DFT results

At the r2SCAN on HSE06 geometries level, a Mg–vacancy defect pair (Mg_Hf–V_O) in ordered Hf0.5Zr0.5O2 (space group Pc) (polar orthorhombic phase, Hf and Zr in alternate (001) planes, charge -1, spin 1/2, on the O site with 2 Hf and 1 Zr at a mean 2.11 Å, about C1 symmetry, nucleus: O with 1 Hf at 2.01 Å, 1 Zr at 2.10 Å and 1 Mg at 2.12 Å, 3.14 Å from the atom with the most spin) (remark: in a test radical the isotropic part was over 25% off the all-electron value) shows an a_iso(¹⁷O) of -23.4 MHz and an axial component of the ¹⁷O hyperfine tensor, (A∥ − A_iso)/2 of -3.36 MHz.

At the PBEsol on HSE06 geometries level, Mn on Ti's site in rutile TiO2 (space group P42/mnm) (charge -1, spin 2, about D2h symmetry, nucleus: O with 2 Ti at 1.86 to 1.87 Å and 1 Mn at 2.09 Å, 2.09 Å from the atom with the most spin, mean of 2 alike) shows an a_iso(¹⁷O) of -11.5 MHz, an axial component of the ¹⁷O hyperfine tensor, (A∥ − A_iso)/2 of -0.48 MHz, a ¹⁷O NQCC of -2.00 MHz and an integrated spin magnetization in the atom's Voronoi volume of 0.036 electrons.

At the DD-PBE0 on HSE06 geometries level, a La–O defect pair (La_Al–O_i) in corundum (Al2O3) (charge +2, spin 1, about C1 symmetry, nucleus: O with 1 O at 1.32 Å, 2 Al at 1.88 to 2.11 Å and 1 La at 2.60 Å, 5.15 Å from the atom with the most spin) shows an a_iso(¹⁷O) of -14.8 MHz, an axial component of the ¹⁷O hyperfine tensor, (A∥ − A_iso)/2 of -27.9 MHz, a ¹⁷O NQCC of -15.2 MHz and an integrated spin magnetization in the atom's Voronoi volume of 0.287 electrons.

According to PBEsol on HSE06 geometries, Rh on Ge's site in rutile GeO2 (space group P42/mnm) (charge +1, spin 1, about D2h symmetry, nucleus: O with 2 Ge at 1.90 to 1.91 Å and 1 Rh at 1.92 Å, 1.92 Å from the atom with the most spin, mean of 2 alike) has an a_iso(¹⁷O) of -1.37 MHz, an axial component of the ¹⁷O hyperfine tensor, (A∥ − A_iso)/2 of -7.73 MHz, a ¹⁷O NQCC of 6.81 MHz and an integrated spin magnetization in the atom's Voronoi volume of 0.118 electrons.

At the DFT-HSE06 level, Ga replacing Zr (Ga_Zr) in monoclinic ZrO2 (space group P2_1/c) (charge +1, spin 1, about C1 symmetry, nucleus: O with 1 Ga at 2.13 Å and 2 Zr at 2.28 to 2.36 Å, with the most spin) (remark: a lower, rearranged state exists) shows an a_iso(¹⁷O) of -23.8 MHz, an axial component of the ¹⁷O hyperfine tensor, (A∥ − A_iso)/2 of -64.5 MHz, a ¹⁷O NQCC of -14.4 MHz, a η of 0.28, an integrated spin magnetization in the atom's Voronoi volume of 0.895 electrons and a l = 0 projected spin population in the atom's PAW sphere of 0.013 electrons.

At the DD-PBE0 on HSE06 geometries level, a N–Sn defect pair (N_O–Sn_Hf) in m-HfO2 (charge 0, spin 1/2, on the O site with 3 Hf at a mean 2.08 Å, about C1 symmetry, nucleus: O with 3 Hf at 2.03 to 2.14 Å, 2.87 Å from the atom with the most spin) (remark: this charge is never the stable one) shows an a_iso(¹⁷O) of -6.78 MHz, an axial component of the ¹⁷O hyperfine tensor, (A∥ − A_iso)/2 of -4.53 MHz, a ¹⁷O NQCC of -0.71 MHz and an integrated spin magnetization in the atom's Voronoi volume of 0.026 electrons.

According to DD-PBE0 on HSE06 geometries, Ge on Y's site next to interstitial H in cubic Y2O3 (space group Ia-3) (charge +1, spin 1/2, on the Y site with 6 O at a mean 2.28 Å, about C1 symmetry, nucleus: O with 1 Ge at 1.85 Å and 3 Y at 2.33 to 2.54 Å, 1.85 Å from the atom with the most spin) (remark: this charge is never the stable one) has an a_iso(¹⁷O) of -68.7 MHz, an axial component of the ¹⁷O hyperfine tensor, (A∥ − A_iso)/2 of -20.2 MHz, a ¹⁷O NQCC of -5.01 MHz and an integrated spin magnetization in the atom's Voronoi volume of 0.120 electrons.

According to DD-PBE0 on HSE06 geometries, a Ge–O defect pair (Ge_La–O_i) in A-type La2O3 (charge 0, spin 1/2, about C1 symmetry, nucleus: O with 1 O at 2.19 Å and 5 La at 2.49 to 2.88 Å, with the most spin) (remark: this charge is never the stable one) has an a_iso(¹⁷O) of -84.9 MHz, an axial component of the ¹⁷O hyperfine tensor, (A∥ − A_iso)/2 of -86.7 MHz, a ¹⁷O NQCC of -9.23 MHz and an integrated spin magnetization in the atom's Voronoi volume of 0.564 electrons.

According to PBEsol on HSE06 geometries, a P–P defect pair (P_Si–P_Si) in HfSiO4 (space group I4_1/amd) (charge +1, spin 1/2, about C1 symmetry, nucleus: O with 1 P at 1.68 Å and 2 Hf at 2.11 to 2.19 Å, 1.68 Å from the atom with the most spin) (remark: this charge is never the stable one) has an a_iso(¹⁷O) of -140 MHz, an axial component of the ¹⁷O hyperfine tensor, (A∥ − A_iso)/2 of -24.7 MHz, a ¹⁷O NQCC of -4.01 MHz and an integrated spin magnetization in the atom's Voronoi volume of 0.164 electrons.

At the DD-PBE0 on HSE06 geometries level, a Ga–Cu defect pair (Ga_Si–Cu_i) in α-quartz SiO2 (charge +1, spin 1/2, about C1 symmetry, nucleus: O with 2 Si at 1.68 Å and 1 Cu at 1.93 Å, 1.93 Å from the atom with the most spin) shows an a_iso(¹⁷O) of -24.5 MHz, an axial component of the ¹⁷O hyperfine tensor, (A∥ − A_iso)/2 of -5.66 MHz, a ¹⁷O NQCC of 5.10 MHz and an integrated spin magnetization in the atom's Voronoi volume of 0.025 electrons.

At the DD-PBE0 on HSE06 geometries level, a Sc–vacancy defect pair (Sc_Mg–V_O) in rocksalt MgO (charge 0, spin 1/2, about C2v symmetry, nucleus: O with 6 Mg at 2.07 to 2.11 Å, 4.61 Å from the atom with the most spin, mean of 2 alike) shows an a_iso(¹⁷O) of 4.24 MHz, an axial component of the ¹⁷O hyperfine tensor, (A∥ − A_iso)/2 of 0.28 MHz, a ¹⁷O NQCC of -0.09 MHz and an integrated spin magnetization in the atom's Voronoi volume of -0.003 electrons.

According to PBEsol on HSE06 geometries, a C–Ca defect pair (C_O–Ca_Ga) in β-Ga2O3 (charge 0, spin 1/2, on the O site with 3 Ga at a mean 1.91 Å and the Ga site with 6 O at a mean 2.00 Å, about C1 symmetry, nucleus: O with 3 Ga at 1.84 to 1.91 Å, 2.93 Å from the atom with the most spin) has an a_iso(¹⁷O) of -22.6 MHz, an axial component of the ¹⁷O hyperfine tensor, (A∥ − A_iso)/2 of -4.69 MHz, a ¹⁷O NQCC of 6.51 MHz and an integrated spin magnetization in the atom's Voronoi volume of 0.030 electrons.